Simulation summary

[HSEsol] Ti₅Au in P4/mmm: calculated bandgap energy = 0.00 eV
[BLYP] PbTaNO2 in Imma (remark: doubtful: it includes the strain energy of another functional's geometry): formation energy per atom = -1.75 eV per atom
[revTPSS] Zn₂Sc₃AlO₈ in R-3m, in the Zn₂Ga₃AlO₈ lattice: effective mass of electrons = 0.45 m₀
[PET-OMAD-S (machine-learned potential)] InAlTe₂ in R3m: volume = 27.3 A^3/atom
[MACE-MPA-0 (machine-learned potential)] PuNi2Si2 in I4/mmm: volume = 15.2 A^3/atom
[PET-OMAD-S (machine-learned potential)] Sc₄PtNi₂Al in R-3m, (0001) in-plane biaxial strain of -0.5%: strain-induced change in total energy = 0.518 meV/atom, average in-plane stress (σxx + σyy)/2 (tensile > 0) = -0.993 GPa
[DFT (PBEsol)] TiNbNi₂Zn₂ in P-3m1: mean density of states in a window of roughly ±0.2 eV centred on EF = 0.458 states/eV per atom
[DFT (PBEsol)] eta-AuSn₄ in Ccce, +2% [010] uniaxial strain: mean density of states in a window of roughly ±0.2 eV centred on EF = 0.435 states/eV per atom, applied uniaxial stress (σ > 0 for tension) = 0.872 GPa
[MACE-MPA-0 (machine-learned potential)] Ba₃ScO in Pm-3m: volume = 35.4 A^3/atom
[HSE06 hybrid DFT] YCu2Sb in P63/mmc (remark: doubtful: it includes the strain energy of another functional's geometry): formation energy per atom = -0.60 eV per atom
[HSE06 hybrid DFT] PbGe₂SeTe₂ in I4/mmm: calculated bandgap energy = 0.80 eV
[PET-MAD-S 1.6 (machine-learned potential)] CaZn2Si2 in I4/mmm: formation energy per atom = -0.34 eV per atom
[HSE06 hybrid DFT] RuIr₆Ni in P4/mmm: volume = 13.5 A^3/atom
[SG4] HgIrLi₂ in I4/mmm: volume = 14.4 A^3/atom
[HSE06 hybrid DFT] Fe₃CoPdMn in P3m1, external pressure of 20 GPa: mean density of states in a window of roughly ±0.2 eV centred on EF = 0.359 states/eV per atom, spin polarization near the Fermi level = -43.67 %, largest atomic spin magnetic moment = 3.860 Bohr magnetons
[PET-OMat-S (machine-learned potential)] Ru₄NiCu₃Al₈ in Amm2, (010) in-plane biaxial strain of -0.5%: strain-induced change in total energy = 0.461 meV/atom, average in-plane stress (σxx + σyy)/2 (tensile > 0) = -1.127 GPa
[OFR2] Ta₃Ni in Pm-3n, in the Ta₃Ru lattice: largest atomic spin magnetic moment = 0.000 Bohr magnetons
[HSE06 hybrid DFT] Sr₂CoZnO₂S₂ in P3m1: volume = 19.2 A^3/atom
[HSE06 hybrid DFT] Pb₇SSe₅Te in R3m: calculated bandgap energy = 0.82 eV
[PET-MAD-S 1.6 (machine-learned potential)] Y₆CoBiSb in P-6, (10-10) in-plane biaxial strain of +2%: strain-induced change in total energy = 4.281 meV/atom, average in-plane stress (σxx + σyy)/2 (tensile > 0) = 1.487 GPa
[HSE06 hybrid DFT] In4NAs3 in P3m1, +3% uniaxial strain along [0001]: calculated bandgap energy = 0.00 eV
[PET-OMat-S (machine-learned potential)] TaNbW₆ in Cmmm: volume = 16.6 A^3/atom
[r2SCAN meta-GGA] InBiSb₂S₃Te₃ in Pm: median photon energy hν for optical transitions = 2.413 eV
[r2SCAN meta-GGA] LaYIn₂O₆ in P4/mmm: density ρ = 6.597 g/cm³, avg. NN distance rNN = 2.221 angstrom, cell length a = 4.115 angstrom, cell length c = 8.227 angstrom, mean In-site bond distance (CN = 6) = 2.057 angstrom
[HSE06 hybrid DFT] Au₈SiGe₃S₁₂ in P1: calculated smallest direct gap = 2.313 eV
[HSE06 hybrid DFT] TaWIrCo₅ in Amm2: Debye temperature derived from elastic moduli = 481.2 K
[DFT (PBEsol)] TiFe₂Al in P4/mmm, (100) in-plane biaxial strain of -0.75%: volume = 11.9 A^3/atom
[optPBE-vdW] Mn₂Al in I4/mmm: calculated bandgap energy = 0.00 eV
[TPSS] FeB in Cmcm, +1% [010] uniaxial strain: calculated bandgap energy = 0.00 eV; vs experiment: unstrained FeB (Pnma): band gap = 0 eV (a metal, no gap)
[DFT (PBEsol)] ZrTiAg8 in C2/m: formation energy per atom = -0.02 eV per atom
[r2SCAN meta-GGA] La₂Pd₂Cd in P4/mbm: formation energy per atom = -0.81 eV per atom
[SevenNet-0 (machine-learned potential)] Fe₅Pt₃ in C2/m (remark: without LO-TO splitting): highest Γ-point phonon frequency = 202 cm-1